DFT results

When BaTiO3 (barium titanate) (space group Pm-3m, no. 221) (in the unit cell of PbTiO3) is calculated with DFT (PBEsol) (remark: doubtful), the harmonic mean of the directional hole effective masses is 1.115 m_e.

When CaZnAsF (space group P-6m2, no. 187) (under 6 GPa) is calculated with DFT (PBE), the atomic volume is 23 Å³ per atom.